RPBE predicts that interstitial N at the Σ3 (111)[1-10] symmetric tilt grain boundary in fluorite NiSi2 (one solute atom per 0.88 nm²) (remark: not checked against measurements) has a ΔE_seg for the preferred segregation site, vs an interstitial site in bulk NiSi2 (<0 = bound) of -0.79 eV.